DFT results

1. monoclinic Zn3Bi2S2Cl8 (space group C2/m): rev-vdW-DF2 calculated smallest direct gap 2.744 eV
2. MgPb3S3Se (space group R3m), +4.5% biaxial strain in the (0001) plane, other dimensions held: HSE06 calculated band gap 1.25 eV
3. tetragonal intermetallic WPt4 (space group I4/m): SevenNet-l3i5 (machine-learned potential) volume 15.5 Å³ per atom
4. cubic trimanganese silicide (Mn3Si) (space group Pm-3n), at 8 GPa: HSE06 (remark: doubtful: the cell isn't fully relaxed) magnetic moment 2.56 μB per atom